Crystal	Symmetry	Method	Result
TcPb$_{2}$LiO$_{5}$	I4mm	vdW-DF-cx	volume 15.4 Å³/atom
Ag$_{3}$AsSe$_{3}$	R3c	HSE06 hybrid DFT	calculated least direct gap 1.83 eV